Simulation summary

r2SCAN gives Y3Pt3In2Sn (space group Amm2) (remark: metallic, and in good metals electrons carry most of the heat) a ratio of bulk to shear moduli (K/G) of 2.36, a longitudinal sound velocity v_L of 4.17 km/s, a transverse sound velocity of 2.17 km/s, a v_m of 2.43 km/s, a Θ_D of 260 K and a theoretical minimum κ_L of 0.61 W/m·K. r2SCAN predicts that monoclinic S5 Sc6 Se1 (space group C2/m) (remark: metallic, and in good metals electrons carry most of the heat) has a ratio of bulk to shear moduli (K/G) of 1.82, a longitudinal sound velocity v_L of 6.73 km/s, a transverse sound velocity of 3.79 km/s, a v_m of 4.22 km/s, a Θ_D of 478 K and a theoretical minimum κ_L of 1.2 W/m·K. r2SCAN gives orthorhombic In4 Ni1 Yb1 (space group Cmcm) (remark: metallic, and in good metals electrons carry most of the heat) a ratio of bulk to shear moduli (K/G) of 2.09, a longitudinal sound velocity v_L of 3.55 km/s, a transverse sound velocity of 1.92 km/s, a v_m of 2.14 km/s, a Θ_D of 228 K and a theoretical minimum κ_L of 0.53 W/m·K. r2SCAN gives trigonal Pd6 S1 (space group P-31c) (remark: metallic, and in good metals electrons carry most of the heat) a ratio of bulk to shear moduli (K/G) of 4.85, a longitudinal sound velocity v_L of 4.35 km/s, a transverse sound velocity of 1.75 km/s, a v_m of 1.98 km/s, a Θ_D of 237 K and a theoretical minimum κ_L of 0.71 W/m·K. r2SCAN predicts that trigonal Ag1 Ca1 F6 Ir1 (space group P-31c) has a ratio of bulk to shear moduli (K/G) of 3.98, a longitudinal sound velocity v_L of 3.16 km/s, a transverse sound velocity of 1.37 km/s, a v_m of 1.55 km/s, a Θ_D of 187 K and a theoretical minimum κ_L of 0.54 W/m·K. r2SCAN gives tetragonal Al2 Co2 Fe1 Hf2 Ir1 (space group P-4m2) (remark: metallic, and in good metals electrons carry most of the heat) a ratio of bulk to shear moduli (K/G) of 1.78, a longitudinal sound velocity v_L of 5.14 km/s, a transverse sound velocity of 2.91 km/s, a v_m of 3.24 km/s, a Θ_D of 398 K and a theoretical minimum κ_L of 1.0 W/m·K. r2SCAN gives monoclinic ordered Hf₀.₂₅Ti₀.₇₅Si (space group Pm) (remark: metallic, and in good metals electrons carry most of the heat) a ratio of bulk to shear moduli (K/G) of 1.50, a longitudinal sound velocity v_L of 7.06 km/s, a transverse sound velocity of 4.20 km/s, a v_m of 4.65 km/s, a Θ_D of 557 K and a theoretical minimum κ_L of 1.4 W/m·K. r2SCAN gives orthorhombic Ag1 Au6 Pd5 (space group Cmmm) (remark: metallic, and in good metals electrons carry most of the heat) a ratio of bulk to shear moduli (K/G) of 4.08, a longitudinal sound velocity v_L of 3.74 km/s, a transverse sound velocity of 1.61 km/s, a v_m of 1.81 km/s, a Θ_D of 213 K and a theoretical minimum κ_L of 0.60 W/m·K.